First-principles data

| Crystal | Case | Method | Remark | E − E_polar [meV per 10-atom cell] |
|---|---|---|---|---|
| single CuInP₂S₆-type layer of CuLaP₂S₆ | in a form with the mobile ion in the middle plane, moved towards the phosphorus, on the polar form's lattice | DFT (LDA) | not checked against measurements | 238.37 |
| single CuInP₂S₆-type layer of CuScP₂Se₆ | with no polar displacement, on the polar form's lattice | DFT (LDA) | not checked against measurements; it has no polar well | 0.0 |